Computed values

Calculations on C on O's site next to Y on Hf's site in HfO2 in Pca21 (in its lowest form at each charge) with HSE06 (remark: the supercell may bias an open shell's anisotropy; its two charges lie on unlike sites or axes; a charge isn't stable at this strain; not checked against measurements) yield a transition level above the valence band top at -2% biaxial strain in the (001) plane (0/-1) of 2.724 eV and a transition level above the valence band top at -1% strain under uniaxial stress along [100] (0/-1) of 3.266 eV.